{"formula": "a-InGaZnO (In:Ga:Zn = 3:1:2)", "case": "Zn atom (bonded to 5 O; 3.62 Å from the defect) at interstitial H (charge -1; as a hydroxyl; nearest metals Ga at 2.4 Å, Ga at 2.5 Å, In at 2.6 Å, In at 2.7 Å and Zn at 3.2 Å)", "xc": "r²SCAN", "remark": "such values missed their lab check; a learned potential made the glass; it may ionize in a larger cell; metals trap two of the electrons, and in HSE06 such forms are almost never as stable as charge +1", "electric quadrupole interaction constant C_Q(⁶⁷Zn) [MHz]": 8.9, "EFG tensor asymmetry": 0.38}
{"formula": "amorphous In-Ga oxide (In:Ga = 2:1)", "case": "In atom (bonded to 6 O and 1 H; to 6 O without the defect; 1.89 Å from the defect) at an O vacancy holding one H (charge -1; as H on metal; the missing O was bonded to 2 In and 1 Ga; nearest metals Ga at 1.9 Å, In at 2.1 Å, In at 2.3 Å, In at 3.2 Å and Ga at 3.3 Å)", "xc": "r²SCAN", "remark": "such values missed their lab check, which had only other elements; a learned potential made the glass; metals trap two of the electrons, and in HSE06 such forms are almost never as stable as charge +1", "C_Q (e²qQ/h) of ¹¹⁵In [MHz]": 184, "EFG tensor asymmetry": 0.45}
{"formula": "V_O filled by one H in amorphous In-W-O, In:W = 5:1", "case": "mean over 3 sites with 3 In around the site, Fermi level at the conduction band minimum, against ½O2 and ½H2", "xc": "HSE", "remark": "a learned potential made the glass; not checked against measurements; single trapped electrons weren't searched, and may be lower in hybrids; some of its traps are shallow in r2SCAN, and may ionise in a larger cell", "defect formation energy E^f[X^q] for q = -1 [eV]": 4.04}
{"formula": "amorphous indium-zinc oxide (2:1 In:Zn)", "case": "O atom (bonded to 2 In and 1 Zn; 2.85 Å from the defect) at interstitial H (charge -1; as H on metal; nearest metals Zn at 1.7 Å, In at 1.9 Å, Zn at 2.8 Å, Zn at 3.0 Å and Zn at 3.4 Å)", "xc": "r²SCAN", "remark": "such values missed their lab check; a learned potential made the glass; usually not the lowest form at this charge; includes a lasting rearrangement of the glass", "¹⁷O quadrupolar coupling constant C_Q [MHz]": 5.01, "EFG tensor asymmetry": 0.39}